compound, symmetry, case, method, result
2H-chromium diselenide, -, "B_i[0], biaxial ε∥ = +1% on (0001), 24 atoms/cell", DFT-LDA, net spin moment of the cell 0.999 μB; largest spin moment on one atom 0.532 μB
NbMo3N4, P-6m2, "Vac_Mo[0] (site 2 of 2), 32-atom cell, chemical potentials of the pure elements", GGA-PBEsol, defect formation energy 1.14 eV
Hg2STe, R3m, "(11-20) surface, 6.6 Å film", GGA-PBEsol, surface energy 0.19 J/m²
PdTa2Se5, Cmcm, -, PBE+D3(BJ), density of states within about 0.4 eV of the Fermi level 0.252 states/eV per atom